First-principles data

* Sb4SeTe5 (space group Cm): PET-OMat-S (machine-learned potential) G_VRH 8.04 GPa, isotropic Young's modulus in the Voigt–Reuss–Hill (VRH) scheme 19.98 GPa
* Zn6SSe5 (space group Cm), (010) surface, 18.1 Å film: HSE06@PBE electron affinity 3.89 eV
* MnFeAlGaF10 (space group Cm, #8): HSE06 highest spin moment of any atom 4.176 μB
* (010)-oriented ordered W0.6Mo0.4 surface (space group Fmmm, #69), 4.5 Å film: PBE avg. NN distance rNN 2.594 Å, film thickness (nucleus to nucleus) 2.089 Å, shortest interatomic distance 2.568 Å